First-principles data

Calculations on H2S on clean Cu(110) (coverage 0.93 per nm², intact) with r2SCAN+rVV10 yield a shortest bond from adsorbate S to surface Cu of 2.29 Å and a largest change in S-H bond length on adsorption of 0.008 Å.